Simulation summary

formula	symmetry	functional	direct absorption onset at α = 1 μm⁻¹ [eV]	calculated excess of the optical onset over the energy gap [eV]	direct absorption onset at α = 10 μm⁻¹ [eV]	direct-transition absorption coefficient α(589 nm) [per μm]	limiting efficiency of a 0.5-micrometre-thick solar cell based on the direct absorption spectrum [%]
GaC$_{3}$H$_{7}$S$_{2}$	P$\bar{1}$, triclinic	r2SCAN+rVV10 shifted to the HSE06 gap	5.07	0.49	5.91	0.00	0.0
Fr2IBr	R-3m	r2SCAN shifted to the HSE06 gap+SOC	4.37	0.09	5.36	0.00	0.0